Simulation summary

glassy InGaZnO4, O atom (bonded to 2 In and 1 Ga; 2.60 Å from the defect) at interstitial H (charge -1; as H on metal; nearest metals In at 1.7 Å, Ga at 1.9 Å, Ga at 2.9 Å, In at 3.4 Å and In at 3.5 Å) by r²SCAN (remark: not checked against measurements; a learned potential made the glass; usually not the lowest form at this charge; without the cell's charged background, about 0.2 eV higher per unit of positive charge; with the core hole its sign may differ) -> O 1s BE shift (initial state only) vs. mean O BE of the defect-free film 0.20 eV, initial-state contribution to the O 1s binding energy shift, referenced to the same atom with no defect present -0.37 eV